Calculated properties

DFT-LDA gives a (001) slab of C3ScZr2 (space group I4/mmm, tetragonal) (6.9 Å thick) a DOS within ~0.2 eV of E_F of 0.471 states/eV per atom.

DFT-LDA predicts that a neutral N vacancy in willemite-II Si3N4 (space group I-43d) (28-atom cell, Si-rich) (remark: doubtful: it includes the strain energy of another functional's geometry) has an E_form of 3.5 eV.